First-principles data

| crystal | space group | theory | remark | excess enthalpy over a mechanical mixture of P4/nmm BaMgBi2 and P4/nmm CaMgBi2 [meV atom⁻¹] |
|---|---|---|---|---|
| Ba3Bi8CaMg4 | No. 107 | DFT-HSE06 | doubtful: it includes the strain energy of another functional's geometry | -13.84 |